We ran GGA-PBEsol on a 2D slab of In6TeS5 (+1.5% uniaxial strain along the shortest lattice vector) and found that its mean nearest-neighbour (NN) spacing is 2.545 angstrom, its vertical height h between the lowest and highest atoms is 5.475 angstrom, its shortest center-to-vertex distance in the S coordination polyhedron is 2.510 angstrom, its largest S–ligand distance in the first coordination shell is 2.541 angstrom and its in-plane transverse strain is -0.409 %.

We ran GGA-PBE on ScBSe3 (I-4m2, tetragonal) ((001)-plane biaxial strain: -1.5%) and found that its lattice parameter a is 3.570 angstrom, its lattice constant c is 15.81 angstrom, its crystal density is 4.824 g/cm³, its mean nearest-neighbour (NN) spacing is 2.298 angstrom, its shortest center-to-vertex distance in the B coordination polyhedron is 2.147 angstrom and its largest B–ligand distance in the first coordination shell is 2.147 angstrom.

When Mg2CdZnO4 (P4mm, tetragonal) (+1.6% uniaxial strain parallel to [110]) is calculated with GGA-PBEsol, the mean atomic volume is 11 Å³/atom.

We ran GGA-PBE on FePb2TaO6 (Fm-3m, cubic) (-1% uniaxial strain parallel to [001]) (remark: not the ground state) and found that its calculated band gap is 0.0 eV.

When ZnSnSeTe (R3m) is calculated with SevenNet-l3i5 (machine-learned potential) (remark: doubtful: it relaxed to a cell whose proportions differ from the given one's by over 8%), the E_f is -0.3 eV per atom.

We ran PBE+U on NaMg4VO7 (P6_3mc, hexagonal) and found that its E_f is -2.6 eV per atom.

When marcasite-type RuP2 (+2% uniaxial strain parallel to [100]) is calculated with GGA-PBEsol, the hole conductivity effective mass (directional harmonic mean) is 0.248 m0, the energy relative to the unstrained structure is 5.581 meV per atom and the uniaxial normal stress (compression negative) is 6.473 GPa.

We ran rev-vdW-DF2 on Hg5SeTe4 (I4/mmm, tetragonal) and found that its wavenumber of the lowest-lying optical phonon at the Brillouin zone centre (negative if imaginary) is 20.58 cm⁻¹.

When BaFe2O4 (P6_322, hexagonal) is calculated with GGA-PBEsol, the E_f is -1.9 eV per atom.

We ran GGA-PBEsol on Pd4Ni2Ge3 (Amm2) and found that its E_f is -0.4 eV per atom.

When Co2Ni3Si10 (C2/m) (+1% biaxial strain in the (001) plane) is calculated with PET-OMat-S (machine-learned potential), the mean atomic volume is 13 Å³/atom.

When NaLiSe2 (P6_3/mmc, hexagonal) is calculated with PBE+D4, the calculated band gap is 0.3 eV.

When HfWN2 (P-3m1, trigonal) ((10-10)-plane biaxial strain: +1%) is calculated with GGA-PBE, the density of electronic states g(E) within roughly 0.2 eV on either side of the Fermi level is 0.210 states/eV per atom and the average vF is 4.150 10⁵ m/s.

We ran GGA-PBE on Zr3Mn3Bi2 (R32, rhombohedral) (ferromagnetic order) and found that its magnetic moment per atom is 0.8 μ_B/atom.

We ran PET-OMat-S (machine-learned potential) on ScAlN2 (P4/mmm) and found that its wavenumber of the lowest-lying optical phonon at the Brillouin zone centre (negative if imaginary) is 144.6 cm⁻¹.

We ran PET-OMAD-S+D3(BJ) (machine-learned potential) on W4S5Se3 (P3m1) (-3% biaxial strain in the (0001) plane) and found that its mean atomic volume is 17 Å³/atom.

When RhCu5Al6 (Pmmm, orthorhombic) is calculated with MACE-MPA-0 (machine-learned potential), the incompressibility is 133 GPa.

We ran r²SCAN on ZrSeO4 (P2/m) (at 7.5 GPa) and found that its calculated band gap is 1.0 eV.

When EuAg5 (P6/mmm, hexagonal) ((0001)-plane biaxial strain: -1%) is calculated with PET-OMat-S (machine-learned potential), the energy relative to the unstrained structure is 1.313 meV per atom and the average in-plane stress (tensile positive) is -0.990 GPa.

We ran GGA-PBEsol on V2O2Se (I4/mmm) (remark: doubtful) and found that its crystal density is 5.789 g/cm³.

We ran PET-OMat-S (machine-learned potential) on GeSb2Se4 (I-4m2) (remark: without LO-TO splitting) and found that its maximum zone-center phonon frequency (no LO-TO splitting) is 138 cm⁻¹.

When InGaAs2 (P3m1, trigonal) (+1.5% (11-20) biaxial strain, out-of-plane dimension fixed) is calculated with r²SCAN (remark: without LO-TO splitting), the maximum zone-center phonon frequency (no LO-TO splitting) is 236 cm⁻¹.

We ran GGA-PBE on Ca2ScVO6 (I4/m, tetragonal) ((001)-plane biaxial strain: +1%) (remark: doubtful) and found that its hole conductivity effective mass (directional harmonic mean) is 2.324 m0.

When NaLiH2 (P4/mmm, tetragonal) ((001)-plane biaxial strain: +2%) is calculated with r²SCAN, the calculated lowest direct bandgap is 4.517 eV.

We ran PET-OMat-S (machine-learned potential) on Zr4V4W3Re (C2/m, monoclinic) and found that its E_f is -0.2 eV per atom.

We ran MACE-MPA-0 (machine-learned potential) on ScFePd (Imma, orthorhombic) and found that its E_f is -0.4 eV per atom.

We ran r²SCAN on Cd2Mg2S3Te (Pmmm, orthorhombic) (2 GPa) and found that its mean atomic volume is 21 Å³/atom.

When PbHgTe2 (R-3m, rhombohedral) is calculated with GGA-PBEsol, the lattice parameter a is 4.412 angstrom, the lattice constant c is 21.33 angstrom, the crystal density is 9.184 g/cm³ and the mean nearest-neighbour (NN) spacing is 3.076 angstrom.

We ran GGA-PBEsol on Pb2SnHfO6 (R3m, rhombohedral) (-3% uniaxial strain parallel to [11-20]) (remark: doubtful) and found that its hole conductivity effective mass (directional harmonic mean) is 0.947 m0.

We ran GGA-PBEsol on HfMoN2 (P3m1, trigonal) and found that its density of electronic states g(E) within roughly 0.4 eV on either side of the Fermi level is 0.375 states/eV per atom.

When TiSiC2 (Cm, monoclinic) ((001)-plane biaxial strain: -2.4%) is calculated with PET-OMat-S (machine-learned potential), the mean atomic volume is 12 Å³/atom.

When NiClBr (R3m, rhombohedral) is calculated with rev-vdW-DF2, the maximum spin magnetic moment on a single atom is 1.381 μ_B.